{"compound": "hydroxylated α-cristobalite SiO2(101) with 4.9 single silanols per nm²", "system": "reaction O-SiH(NMe2)2* + NH3 → O-SiH(NH2)(NMe2)* + HNMe2 (co-reactant's ligand exchange; following O-H* + SiH(NMe2)3 → O-SiH(NMe2)2* + HNMe2; the grafted Si is bonded to one O of the surface), 1.63 nm² cell", "method": "ωB97M-V//r²SCAN+rVV10", "remark": "not checked against measurements", "pre-reaction adsorption energy, negative when bound [eV]": -0.65, "reaction energy from separated reactants to separated products [eV]": 0.23, "energy of reaction from isolated reactants to isolated products, at the best site identified [eV]": -0.09, "energy of the adsorbed products relative to the separated reactants, before desorption [eV]": -0.51, "energy of desorption of the gaseous product [eV]": 0.74}
{"compound": "amorphous Al2O3 with 7.2 OH per 100 Å² of surface", "system": "reaction O-H* + MoOCl4 → O-MoOCl3* + HCl at a full inhibitor layer of ethanol (bound by EtOH + OH* → C2H5O* + H2O; 5.4 per nm²), less one molecule per cell,, 1.11 nm² cell, gas at 10 Pa", "method": "transition-state theory on r²SCAN+rVV10", "remark": "not checked against measurements; from a constrained structure, not a true saddle; one patch of a glass that a learned potential made; the slab has a lower form; with estimated vibrations", "log10 of the net rate per site in s⁻¹ at 250 °C, ignoring competing reactions": -10.7, "log10 of the net rate per site in s⁻¹ at 400 °C, ignoring competing reactions": -8.4, "log10 of the net rate per site in s⁻¹ at 550 °C, ignoring competing reactions": -7.0}